Computed values

Crystal	Space group	Case	Functional	Remark	Result
In2S2Te	I4_1md, tetragonal	-	TPSS	-	hole effective mass (harmonic mean over directions) 2.345 mₑ
CaSnO3	R-3	at 12 GPa	PBE+D3(BJ)	doubtful	hole effective mass (harmonic mean over directions) 2.048 mₑ
In2Ga2SSe3	P3m1	+2% biaxial strain in the (0001) plane	SCAN	-	hole effective mass (harmonic mean over directions) 0.340 mₑ
Sc2Ge2O5	P-3m1, trigonal	-	LDA	doubtful	hole effective mass (harmonic mean over directions) 1.835 mₑ
AlGa3As4	Amm2, orthorhombic	-4.5% strain applied along the [001] axis	r2SCAN	-	hole effective mass (harmonic mean over directions) 0.119 mₑ
AlGaO3	Pnma	on the lattice of ScGaO3	PBEsol	doubtful	hole effective mass (harmonic mean over directions) 1.030 mₑ
AlB3N3P	Pmm2, orthorhombic	P = 4.5 GPa	PBE+D3(BJ)	doubtful	hole effective mass (harmonic mean over directions) 0.455 mₑ
AlGaSc2N4	Imm2, orthorhombic	+1.5% strain applied along the [010] axis	PBEsol	-	hole effective mass (harmonic mean over directions) 0.322 mₑ; energy difference ΔE with respect to the unstrained lattice 1.970 meV per atom; stress along the uniaxial loading direction (positive for tension) 4.103 GPa
RbMgLaMoO6	F-43m	-	LDA	doubtful	hole effective mass (harmonic mean over directions) 1.599 mₑ
Li6S2HI	C2	+3% biaxial strain in the (001) plane, other dimensions held	PBEsol+D3	-	hole effective mass (harmonic mean over directions) 1.129 mₑ; energy difference ΔE with respect to the unstrained lattice 7.005 meV per atom; ⟨σ_∥⟩ (tension positive) 2.005 GPa
MoWS4	R3m, rhombohedral	-	vdW-DF-C09	-	hole effective mass (harmonic mean over directions) 0.629 mₑ
SnSi2O6	C222, orthorhombic	lattice parameters set to GeSi2O6 values	rSCAN	doubtful	hole effective mass (harmonic mean over directions) 2.095 mₑ
Ge2In2O5	P-3m1	on the lattice of Ge2Ga2O5	rev-vdW-DF2	-	hole effective mass (harmonic mean over directions) 0.752 mₑ
Sn3GeO8	Immm, orthorhombic	(100) plane strained biaxially by +1%	PBEsol	-	hole effective mass (harmonic mean over directions) 1.396 mₑ; energy difference ΔE with respect to the unstrained lattice 1.855 meV per atom; ⟨σ_∥⟩ (tension positive) 2.876 GPa
Bi2O2BrI	P4mm	-	LDA	doubtful	hole effective mass (harmonic mean over directions) 0.686 mₑ
ZrTi3O8	P-4m2	-	rev-vdW-DF2	doubtful	hole effective mass (harmonic mean over directions) 2.260 mₑ